compound & space group & case & method & remark & binding energy E_b of the most strongly bound adjacent solute–vacancy pair [eV] \\
\hline
niobium monoxide (NbO) & No. 221 & dilute-limit Ga incorporation & r2SCAN & it replaces Nb & 0.96 \\
C16 copper dialuminide & - & dilute-limit Y incorporation & r2SCAN & it replaces Al & 1.41 \\